* ordered Zr<sub>0.25</sub>Ti<sub>0.75</sub>AuAl (space group C2/m, #12): r2SCAN (remark: doubtful: the cell and its end members may not have kept one structure) energy of mixing from TiAuAl and ZrAuAl in the P63/mmc structure 8.823 meV/atom